Calculated properties

| Compound | System | Functional | Remark | Result |
|---|---|---|---|---|
| Cu | pair made of a vacancy and a substitutional indium atom, in the lowest form on its migration path | PBEsol | this method missed its lab check | lowest principal value of the elastic dipole (positive if it expands the crystal) 2.9 eV; middle principal value of the elastic dipole (positive if it expands the crystal) 5.7 eV; highest principal value of the elastic dipole (positive if it expands the crystal) 6.6 eV |
| Si dangling-bond center with three Si-O back bonds near the interface of nitrided SiO2 on (001)-oriented Si | 5.9 Å into the amorphous SiO2 from interface 1 | HSE06 | one site in one model; this method missed its lab check | transition level above valence band of Si (+1/0) 0.18 eV; transition level below conduction band of Si (+1/0) 0.95 eV; transition level above valence band of amorphous SiO2 (+1/0) 3.96 eV; transition level below conduction band of amorphous SiO2 (+1/0) 3.51 eV |
| gas-phase dissociative ionization e⁻ + InBr3(SMe2) → InBr3⁺ + Me2S + 2 e⁻ | - | B2GP-PLYP-D3(BJ)//ωB97X-D3(BJ) | not checked against measurements | thermochemical threshold energy at 0 K 11.32 eV |
| CHC/Ti5Si3(0001), Si/Ti-terminated surface | 1.44 nm² cell | optB88-vdW//rev-vdW-DF2 | not checked against measurements; its magnetic state may differ from rev-vdW-DF2's | mean formation energy per adsorbate (4.2 per nm², against CH4(g) and H2(g)) 2.06 eV |